TaWTi (Amm2) | SG4 | calculated energy band gap 0.00 eV
L12 Mn3Ge (Pm-3m) | PBEsol+DMFT | calculated energy band gap 0.00 eV [lab value: Mn3Ge (phase not stated): band gap 0 eV (a metal, no gap)]